r²SCAN+rVV10 gives AgIn₂AsS₂ (I4̄m2, tetragonal) a volume per atom of 25.5 A^3/atom.
r²SCAN+rVV10 gives La₃ScS₆ (Pmc2₁, orthorhombic) (nonmagnetic calculation) a volume per atom of 23.2 A^3/atom.
r²SCAN+U+rVV10 gives TiO(SO₃) (P2₁/c, monoclinic) a volume per atom of 12.3 A^3/atom.
r2SCAN meta-GGA predicts that Ti2GeO2 (P1) has a volume per atom of 12.4 A^3/atom.
r2SCAN meta-GGA predicts that Gd₂MoO₅ (I4/m, tetragonal) has a volume per atom of 13.7 A^3/atom.
r2SCAN meta-GGA gives KTiCd₅ (P1, triclinic) a volume per atom of 25.1 A^3/atom.
DFT (PBEsol) gives Zr₂Mn₃Si (P6₃/mmc, hexagonal) a volume per atom of 13.9 A^3/atom.
r2SCAN meta-GGA gives Ho₄Ga₂AlSi₂ (Cmcm, orthorhombic) a volume per atom of 21.3 A^3/atom.